## Si, vacancy–fluorine complex (V<sub>Si</sub>–F<sub>i</sub>), charge 0, spin 1/2, about Cs symmetry, nucleus: Si with 4 Si at 2.35 to 2.36 Å, 3.72 Å from the atom with the most spin
r2SCAN on HSE06 geometries results
remark: the isotropic part lacks core polarization
isotropic part of the ²⁹Si hyperfine tensor: -39.1 MHz
anisotropic HF interaction constant b for ²⁹Si (defined by A∥ = a + 2b): -4.49 MHz